Simulation summary

Task: estimate the r2SCAN meta-GGA result for a substitutional Ba impurity at the Sr site (BaSr) in orthorhombic SrMg2Pd (Cmcm) (1/8 substitution) (remark: doubtful: the k-mesh, or the interpolation on it, may be too coarse).
Answer: lattice constant a 4.372 Å, lattice constant b 11.42 Å and lattice constant c 8.213 Å

Q: What does r2SCAN meta-GGA give for a substitutional Se impurity at the As site (SeAs) in monoclinic Li3YAs2 (C2/m) (1/8 substitution)?
A: The lattice constant a is 7.298 Å, the lattice constant b is 4.209 Å, the lattice constant c is 6.803 Å, the mean distance from the doped site to its 10 nearest neighbours is 2.870 Å and the change in volume per atom is -0.311 %.

Task: estimate the r2SCAN meta-GGA result for a substitutional Au impurity at the Co site (AuCo) in tetragonal TaCoCuAl (P4mm) (1/8 substitution).
Answer: lattice constant a 2.827 Å, lattice constant c 6.694 Å, mean distance from the doped site to its 13 nearest neighbours 2.733 Å and change in volume per atom 1.901 %

Q: What does r2SCAN meta-GGA give for a substitutional Sc impurity at the Zr site (ScZr) in hexagonal Zr2SbP (P63/mmc) (1/16 substitution)?
A: The lattice constant a is 3.842 Å, the lattice constant c is 13.34 Å, the mean distance from the doped site to its 3 nearest neighbours is 2.618 Å and the change in volume per atom is 0.082 %.

Task: estimate the r2SCAN meta-GGA result for a substitutional Li impurity at the Ag site (LiAg) (14-fold site) in tetragonal La4PdAg3 (P4/mmm) (1/12 substitution).
Answer: lattice constant a 3.770 Å, lattice constant c 15.20 Å, mean distance from the doped site to its 14 nearest neighbours 3.502 Å and change in volume per atom 0.238 %

Q: What does r2SCAN meta-GGA give for triclinic Ca2Pt2Ga (P-1)?
A: The lattice constant a is 5.657 Å, the lattice constant b is 5.665 Å and the lattice constant c is 7.782 Å.

Task: estimate the r2SCAN meta-GGA result for tetragonal Cu2AlBS4 (I-4).
Answer: lattice constant a 5.123 Å and lattice constant c 9.848 Å

Task: estimate the r2SCAN+D3(BJ) result for a substitutional Ru impurity at the Nb site (RuNb) in 1T-niobium disulfide (1/9 substitution).
Answer: lattice constant a 3.357 Å, lattice constant c 5.906 Å, mean distance from the doped site to its 6 nearest neighbours 2.440 Å and change in volume per atom -0.429 %

Task: estimate the r2SCAN meta-GGA result for chalcopyrite cadmium germanium arsenide (I-42d).
Answer: lattice constant a 5.992 Å and lattice constant c 11.28 Å
Experiment gives CdGeAs2 (I-42d) a = 5.94 Å (chalcopyrite).

Q: What does r2SCAN meta-GGA give for monoclinic Rb2In2As2O (C2/m)?
A: The lattice constant a is 13.07 Å, the lattice constant b is 4.307 Å and the lattice constant c is 8.069 Å.

Q: What does r2SCAN meta-GGA give for SrAg4 (I4/mmm)?
A: The lattice constant a is 4.381 Å and the lattice constant c is 12.10 Å.

Task: estimate the r2SCAN+D3(BJ) result for triclinic H4CdCN2OCl2 (P-1).
Answer: lattice constant a 3.755 Å, lattice constant b 8.072 Å and lattice constant c 9.697 Å

Q: What does r2SCAN meta-GGA give for V substituting for Ti in MoSi2-type Ti2Pd (I4/mmm) (1 in 18)?
A: The lattice constant a is 3.094 Å, the lattice constant c is 9.917 Å, the mean distance from the doped site to its 14 nearest neighbours is 2.909 Å and the change in volume per atom is -0.675 %.

Q: What does r2SCAN+D3(BJ) give for P substituting for S (site 2 of 2) in TiSn4S2Se8 (P3m1) (1 in 6)?
A: The lattice constant a is 3.755 Å, the lattice constant c is 30.11 Å, the mean distance from the doped site to its 3 nearest neighbours is 2.593 Å and the change in volume per atom is -1.180 %.

Q: What does GGA-PBEsol give for Gd2SCl4 (C2/c)?
A: The lattice constant a is 14.88 Å, the lattice constant b is 6.293 Å and the lattice constant c is 6.900 Å.

Q: What does r2SCAN meta-GGA give for a Mn substitutional (MnCr) (14-fold site) in A15 chromium (1/32 substitution)?
A: The lattice constant a is 4.505 Å, the mean distance from the doped site to its 14 nearest neighbours is 2.613 Å and the change in volume per atom is -0.253 %.